Computed values

Q: What does GGA-PBEsol give for the Σ13 (510)[001] symmetric tilt grain boundary in CsCl-type RhAl (remark: not checked against measurements)?
A: The work of separation is 4.03 J/m2.

Q: What does r²SCAN give for the L12 Al3Sc(111) / 8.1 F atoms per nm² / L12 Al3Sc(111) junction (listed from the bottom up, close-packed rows parallel, the two leads twinned) (remark: this method missed its lab check; an idealized interface; a lower structure may exist)?
A: The work of separation at the weakest cut is 1.33 J/m2.

Q: What does GGA-PBEsol give for the Σ13 (31-40)[0001] symmetric tilt grain boundary in hcp Ti (remark: not checked against measurements; a lower structure may exist; the work of separation may be too high; may not be converged; the boundary is a wide layer; the boundary was relaxed in a higher electronic state)?
A: The work of separation is 4.20 J/m2.

Task: estimate the RPBE result for the B20 CoSi(001)/F/B20 CoSi(001) junction with 7.8 F atoms/nm² (listed from the bottom up, close-packed rows parallel) (remark: the same calculation in r2SCAN missed its lab check; an idealized interface; the parted faces rebuild; a small or negative work is unsure).
Answer: work of separation at the weakest cut 0.10 J/m2

Q: What does HSE give for the (401)[010] symmetric tilt grain boundary in rutile SnO2 (remark: not checked against measurements; a lower structure may exist; the cut leaves faces that lie above the crystal's plain ones)?
A: The work of separation is 1.96 J/m2.

Q: What does HSE give for the Σ13 (320)[001] symmetric tilt grain boundary in diamond-cubic Ge (remark: not checked against measurements)?
A: The work of separation is 1.74 J/m2.

Q: What does GGA-PBEsol give for the Σ75 (7-51)[11-2] symmetric tilt grain boundary in fcc Ir (remark: not checked against measurements)?
A: The work of separation is 4.98 J/m2.

Q: What does GGA-PBEsol give for the MnP-type NiSi(010)/7 S atoms per nm²/MnP-type NiSi(010) junction (listed from the bottom up, close-packed rows parallel) (remark: the same calculation in r2SCAN missed its lab check; an idealized interface)?
A: The work of separation at the weakest cut is 0.92 J/m2.

Q: What does GGA-PBEsol give for the MnP-type PtSi(010)/3 O atoms per nm²/MnP-type PtSi(010) junction (listed from the bottom up, close-packed rows parallel) (remark: the same calculation in r2SCAN missed its lab check; an idealized interface; the parted faces rebuild; a lower structure may exist)?
A: The work of separation at the weakest cut is 2.64 J/m2.

Task: estimate the r²SCAN result for the C40 NbSi2(0001)/O/C40 NbSi2(0001) junction with 6.7 O atoms/nm² (listed from the bottom up, close-packed rows parallel) (remark: this method missed its lab check; an idealized interface; the parted faces rebuild; it has moments that may be an artifact).
Answer: work of separation at the weakest cut 2.10 J/m2

Q: What does r²SCAN give for the C54 TiSi2(001) / 11.9 F atoms per nm² / C54 TiSi2(001) junction (listed from the bottom up, close-packed rows parallel, with a the shortest axis and c the longest) (remark: this method missed its lab check; an idealized interface; the parted faces rebuild; a lower structure may exist)?
A: The work of separation at the weakest cut is 0.56 J/m2.

Q: What does GGA-PBEsol give for the Σ85 (11 7 0)[001] symmetric tilt grain boundary in bcc Mo (remark: not checked against measurements)?
A: The work of separation is 4.82 J/m2.

Q: What does GGA-PBEsol give for the (410) symmetrical tilt grain boundary with a Σ17 misorientation about [001] in face-centred cubic gold (remark: not checked against measurements)?
A: The work of separation is 1.92 J/m2.

Q: What does r²SCAN give for the (201) twin boundary in β-Ga2O3 (remark: not checked against measurements; may depend on the cell's size)?
A: The work of separation is 1.98 J/m2.

Q: What does GGA-PBEsol give for the Σ31 (7-32)[11-2] symmetric tilt grain boundary in fcc Cu (remark: not checked against measurements; a lower structure may exist; may depend on the cell's size)?
A: The work of separation is 3.15 J/m2.

Task: estimate the GGA-PBEsol result for the Σ59 (7-13)[11-2] symmetric tilt grain boundary in bcc W (remark: not checked against measurements).
Answer: work of separation 5.23 J/m2

Task: estimate the HSE result for the Σ3 (110) twist grain boundary in diamond-cubic Si (remark: not checked against measurements).
Answer: work of separation 2.76 J/m2

Task: estimate the HSE result for the Σ3 (11-1)/(-1-15)[1-10] asymmetric tilt grain boundary in rock-salt MgO (remark: not checked against measurements).
Answer: work of separation 1.90 J/m2

Q: What does RPBE give for the Σ39 (752)[-111] symmetric tilt grain boundary in fcc Rh (remark: not checked against measurements)?
A: The work of separation is 2.96 J/m2.

Task: estimate the r²SCAN result for the Σ41 (443)[1-10] symmetric tilt grain boundary in fcc Al (remark: not checked against measurements).
Answer: work of separation 1.49 J/m2

Q: What does r²SCAN give for the [001] symmetric tilt Σ25(430) grain boundary in fcc-Ag (remark: not checked against measurements; may depend on the cell's size)?
A: The work of separation is 1.80 J/m2.

Task: estimate the r²SCAN result for the Σ5 (310)[001] symmetric tilt grain boundary in θ-CuAl2 (remark: not checked against measurements).
Answer: work of separation 2.49 J/m2

Task: estimate the GGA-PBEsol result for the CsCl-type IrAl(110)/7.9 C atoms per nm²/CsCl-type IrAl(110) junction (listed from the bottom up, close-packed rows parallel) (remark: the same calculation in r2SCAN missed its lab check; an idealized interface; the parted faces rebuild; a lower structure may exist).
Answer: work of separation at the weakest cut 3.21 J/m2

Q: What does RPBE give for the Σ19 (331)[1-10] symmetric tilt grain boundary in rock-salt TiN (remark: not checked against measurements)?
A: The work of separation is 2.03 J/m2.

Q: What does r²SCAN give for the (-101) twin boundary in monoclinic ZrO2 (remark: not checked against measurements)?
A: The work of separation is 2.30 J/m2.

Task: estimate the GGA-PBEsol result for the Σ9 (552)/(-1-12)[1-10] asymmetric tilt grain boundary in bcc Fe (remark: not checked against measurements; the boundary has opposed moments; the cleaved cell has opposed moments).
Answer: work of separation 4.44 J/m2

Q: What does r²SCAN give for the Σ5 (310)[001] symmetric tilt grain boundary in rock-salt HfN (remark: not checked against measurements; a lower structure may exist)?
A: The work of separation is 2.47 J/m2.

Q: What does GGA-PBEsol give for the Σ7 (321)[-111] symmetric tilt grain boundary in diamond-cubic C (remark: not checked against measurements)?
A: The work of separation is 7.24 J/m2.

Task: estimate the GGA-PBEsol result for the Σ9 (111)/(-1-15)[1-10] asymmetric tilt grain boundary in CsCl-type NiAl (remark: not checked against measurements).
Answer: work of separation 3.87 J/m2

Task: estimate the RPBE result for the Σ83 (119)[1-10] symmetric tilt grain boundary in rock-salt ZrN (remark: not checked against measurements; the cut leaves faces that lie above the crystal's plain ones).
Answer: work of separation 1.08 J/m2

Q: What does r²SCAN give for the CsCl-type RuSi(110)/3.3 O atoms per nm²/CsCl-type RuSi(110) junction (listed from the bottom up, close-packed rows parallel) (remark: this method missed its lab check; an idealized interface; the parted faces rebuild; a lower structure may exist)?
A: The work of separation at the weakest cut is 3.38 J/m2.

Task: estimate the GGA-PBEsol result for the (305)[010] symmetric tilt grain boundary in C11b WSi2 (remark: not checked against measurements; a lower structure may exist).
Answer: work of separation 3.88 J/m2